Simulation summary

[r2SCAN meta-GGA] trigonal InBPAs (space group P3m1): c33 = 247.3 GPa, c44 = 42.57 GPa, Poisson's ratio (Hill) = 0.245, Vickers hardness (empirical model) = 7.749 GPa, longitudinal wave velocity of the polycrystalline aggregate = 5.543 km/s, transverse elastic wave velocity in the polycrystal = 3.220 km/s
[mBEEF] tetragonal Ta₇Ir (space group I4/mmm): heat of formation = -0.24 eV atom⁻¹